Sr2Ni2Ru2SiGe3 (C2)
functional: DFT (PBEsol)
enthalpy of formation: -0.56 eV atom⁻¹

Sr2NF (Fd-3m)
functional: SOGGA11
enthalpy of formation: -1.57 eV atom⁻¹